| Formula | Theory | Zero-field splitting D [MHz] | Transverse ZFS E [MHz] |
|---|---|---|---|
| NV⁻ center in 3C-SiC with C at a back site | VASP (PBE) | 2031 | 398 |